Simulation summary

Compound; Space group; Functional; Remark; Magnetic moment per atom [μB/atom]
Fe2Si2O7; C2/m, no. 12; r²SCAN; -; 0.00
HgTl2Se2; Ibam, no. 72; r2SCAN+rVV10; -; 0.00
Ni4Na11Te3O19; P1, no. 1; r2SCAN+U; the magnetic order is undecided; 0.03
TcGaGe; I4mm; r²SCAN; -; 0.00
MoFeLaO6; C2/m, no. 12; r2SCAN+U; -; 0.00
laurionite-type PbOHBr; -; r2SCAN+rVV10; -; 0.00
Cs3SbF6; I4; r2SCAN+rVV10; -; 0.00
UGeSe; P4/nmm, no. 129; PBE; -; 0.00
ScOBr; Pmmn, no. 59; vdW-DF3-opt2; -; 0.00
IrW2C; P-6m2, no. 187; PBE; -; 0.00
Co4W7B7Te2; Cm, no. 8; r2SCAN+rVV10; -; 0.00
Be2BH4F3; P-1, no. 2; r2SCAN+rVV10; -; 0.00
SnLu2Br8; C2/m, no. 12; optB86b-vdW; -; 0.00
Ti4MoAl4; P4/mmm; r²SCAN; -; 0.00
BaH(NH2); P21/m; r²SCAN; -; 0.00
TiCa2O4; I4/mmm, no. 139; r²SCAN; -; 0.00
Cs2NaBF6; Amm2, no. 38; r²SCAN; -; 0.00
Bi2Cl; Pnma; HSEsol; -; 0.00
CoCsO2; P2_12_12_1, no. 19; r2SCAN+rVV10; -; 0.00
MnCs2O3; Cmcm, no. 63; r2SCAN+U; the magnetic order is undecided; 0.50
MnKI3; Pnma, no. 62; PBE; -; 0.00
Au2Lu5Te2; Cmce, no. 64; r2SCAN+rVV10; -; 0.00
VBaO3; P6_3/mmc, no. 194; r2SCAN+U; -; 0.00
PdTl2Se2; Pbam, no. 55; r2SCAN+rVV10; -; 0.00
YLiTe2; R-3m, no. 166; HSE06; -; 0.00
TlAuCs2Ge4; Pmmn, no. 59; r2SCAN+rVV10; -; 0.00
half-Heusler PtMgSb; -; r²SCAN; -; 0.00
TaCaLiS4; I-4, no. 82; r2SCANh; -; 0.00
Sr2CoH5; P4/nmm; PBE; -; 0.00
MoV2O8; P2_1/m, no. 11; r2SCAN+rVV10; -; 0.00
ZrSiSb; P4/nmm; r²SCAN; -; 0.00
MnF3; I41/a; r2SCAN+U; -; 1.00